According to LDA against the same structure, lithium hafnate (Li2HfO3) (space group No. 15) (compare: structure) has a relative energy ΔE_LDA with respect to the trial's reported lower-energy structure of -7 meV/atom.
At the GGA-PBE level, Sn9Pd2Cs4 (space group No. 79) shows a volumetric mass density of 3.97 g/cm^3, an E_hull (compound itself excluded from the hull) of 22 meV/atom and an E_coh per atom of 2.90 eV per atom.
According to GGA-PBE, SnIrSc (space group No. 44) has an E_form of -0.79 eV per atom.
According to r²SCAN+rVV10, La2AcAu3Sb4 (space group I-42d) has a magnetic moment of 0.00 μB per atom.
At the GGA-PBE level, CrHfGe (space group No. 62) shows a bulk modulus B0 of 125 GPa.
According to r²SCAN+U, TcVO4 (space group No. 109) has a volumetric mass density of 5.62 g/cm^3, an E_hull (compound itself excluded from the hull) of -11 meV/atom and a density of states at the Fermi energy of 0.05 per eV per atom.
According to r²SCAN+U, MnGe2F6 (space group P42/m) has a volumetric mass density of 2.71 g/cm^3 and an E_hull (compound itself excluded from the hull) of 65 meV/atom.
At the r²SCAN level, BaNiSe2 (space group P4/nmm) shows a volumetric mass density of 5.84 g/cm^3, an E_hull (compound itself excluded from the hull) of 36 meV/atom, an E_coh per atom of 4.27 eV per atom and a density of states at the Fermi energy of 0.25 per eV per atom.
At the PBE+U level, MnCuF4 (space group No. 14) shows a calculated minimum direct energy gap of 0.50 eV.
At the r²SCAN+U+rVV10 level, BaSrFe2O4 (space group I-42m) shows a mean atomic volume of 14.7 Å^3/atom.
According to r²SCAN, molybdenum mononitride (MoN) (space group No. 62) has a bulk modulus B0 of 349 GPa. In the lab, MoN (δ, hexagonal) shows a bulk modulus of 345 GPa.
According to HSE, yttrium orthoaluminate perovskite has a magnetic moment of 0.00 μB per atom.
At the DD-RSH-CAM with spin-orbit coupling level, LuKP2S6 (space group No. 149) shows a calculated band gap of 4.99 eV.
According to r²SCAN, PdYC2 (space group No. 38) (without spin polarization) has a shear modulus of 68 GPa and an E of 176 GPa.
At the r²SCAN+rVV10 level, Mn3SBr2Cl3 (space group No. 1) shows a magnetic moment of 0.44 μB per atom.
According to r²SCAN+rVV10, Na(HF)2F·H2O (space group Cc) has a calculated band gap of 6.62 eV.